DFT results

Task: estimate the optB88-vdW on rev-vdW-DF2 geometries result for an ordered monolayer of the thiol C12H10S (R-SH → RS* + H*, R = biphenyl-4-yl, H* on a surface anion) on bare monoclinic HfO2(-111) (remark: this kind of calculation missed its lab check; at one density or more, protons moved, so the layer isn't quite the equation's product).
Answer: packing density with the lowest energy per molecule (out of 2.29 and 4.58) 2.29 molecules/nm²

Q: What does PBE0-D3(BJ)/SMD//B3LYP-D4 give for the reaction of CH$_{3}$C(O)OOH with SiHF(OH)$_{2}$ in water to give CH$_{3}$COOH and SiF(OH)$_{3}$ (purely implicit solvation in pure water, undissociated molecules at 1 M) (remark: checked against only a few measurements)?
A: The Gibbs energy of reaction at 25 °C is -439.7 kJ/mol.

Q: What does HISS give for a substitutional platinum impurity at the hafnium site (PtHf) in ordered Hf$_{0.5}$Zr$_{0.5}$O$_{2}$ (Pc, monoclinic) (total spin moment of 1 μB in the -5 charge state and 0 μB in the -6 charge state) (remark: it has rearranged away from the named sites; one charge is never the lowest (negative U); an unsure charge correction)?
A: The mass-weighted displacement ΔQ between the charge states (-5/-6) is 3.48 amu^½ Å and the largest displacement of an atom between the charge states (-5/-6) is 0.17 Å.

Q: What does r2SCAN+rVV10 give for the HCl/β-Ga$_{2}$O$_{3}$(010) adsorption system, bare surface (molecular adsorption, coverage 0.73 nm⁻²) (remark: not checked against measurements; the surface is metastable, as it has a lower form; at best metastable, as a reacted form is lower in r2SCAN+rVV10)?
A: The adsorption energy (negative if bound) is -0.39 eV.

Task: estimate the a collision-limit estimate on PBE0-D3(BJ) result for the gas-phase reaction SnCl2(OH)2 → SnCl2(OH) + OH (remark: not checked against measurements).
Answer: log10 of an upper bound on the high-pressure rate constant in s⁻¹ (200 °C) -19.7, log10 of an upper bound on the high-pressure rate constant in s⁻¹ (300 °C) -13.1 and log10 of an upper bound on the high-pressure rate constant in s⁻¹ (400 °C) -8.5

Q: What does DFT-HSE06 give for Ti on Si's site next to a vacancy of Si in 4H-SiC (P63mc) (4H polytype, charge -2, spin 1, on the hexagonal site of Si and the quasi-cubic site of Si, about Cs symmetry, nucleus: Si with 4 C at 1.83 to 1.91 Å, 1.83 Å from the atom with the most spin, mean of 2 alike, the highest in isotropic coupling's size of 3 such) (remark: the isotropic part lacks core polarization)?
A: The principal ²⁹Si hyperfine value (smallest in size) is 12.8 MHz, the principal ²⁹Si hyperfine value (middle in size) is 12.9 MHz and the principal ²⁹Si hyperfine value (largest in size) is 13.2 MHz.

Task: estimate the DFT-r2SCAN result for an interstitial O2 molecule in amorphous In-Ga-Zn oxide (In:Ga:Zn = 5:1:3) (at a site beside a void where it rests at charge 0 as a triplet O2 molecule, with O bonded to no metal, and O bonded to In at 2.59 Å) (remark: a learned potential made the glass; not checked against measurements, and a related check on crystals missed; one site in one model).
Answer: transition level below conduction band (0/-1) 0.23 eV

Task: estimate the HSE06 on r2SCAN geometries result for a Ga atom (bonded to 4 O at 1.81 to 1.87 Å) in amorphous In-Ga-Zn oxide (In:Ga:Zn = 4:2:3) (defect-free, quenched sample 6) (remark: such values missed their lab check; a learned potential made the glass).
Answer: quadrupole coupling C_Q of ⁷¹Ga 13.1 MHz

Task: estimate the DFT-PBEsol result for boron at an interstitial site ($\mathrm{B_{i}}$) in zincblende AsGa (defect charge of +1) (remark: from a small supercell, whose images affect the defect strongly).
Answer: distance from B to Ga (the nearest Ga) 1.99 Å, stretching force constant between B and Ga (the nearest Ga) 12.7 eV/Å², distance from B to As (the 3 nearest As) 2.12 Å and stretching force constant between B and As (the 3 nearest As) 6.0 eV/Å²

Q: What does scalar-relativistic LDA give for an isolated neutral Sc–Te atom pair (lowest state found, referenced to the free atoms) (remark: not checked against measurements)?
A: The interaction energy (2 Å apart) is -1.964 eV and the interaction energy (2.2 Å apart) is -4.193 eV.

Task: estimate the B3LYP-D4/C-PCM with 12 explicit outer waters result for aqueous [Si(C6H5O3)(OH)4]⁻ (trigonal bipyramidal, singlet, ligand bound by 1 phenolic O; ligand, in any protonation state: maltolate).
Answer: mean bond length from Si to the ligand's phenolic O 1.845 Å, mean bond length from Si to hydroxide 1.702 Å, number of hydrogen bonds donated to the outer waters 2 and number of hydrogen bonds accepted from the outer waters 7

Q: What does r2SCAN+rVV10 give for the reaction O-H* + HfCl4 → O-HfCl3* + HCl at a full inhibitor layer of bis(dimethylamino)dimethylsilane (bound by SiMe2(NMe2)2 + H* → SiC4H12N* + C2H7N; 3.1 per nm²) on amorphous Ta$_{2}$O$_{5}$ with 4.7 OH/nm² (supercell area of 1.27 nm²) (remark: not checked against measurements; one patch of a glass that a learned potential made; the separated products may be too high; the slab has a lower form)?
A: The reaction energy (from the separated reactants to the separated products) is 0.80 eV.